Computed values

V_Si + H near the interface of an amorphous SiO₂ film on amorphous InGaZnO₄, at a depth of 1.8 Å in amorphous SiO₂ from interface 1 | HSE (remark: one site in one model; a broken-symmetry spin state; this method missed its lab check) | isotropic part of the 17O hyperfine tensor at the atom with the largest spin, charge state +2 -76.4 MHz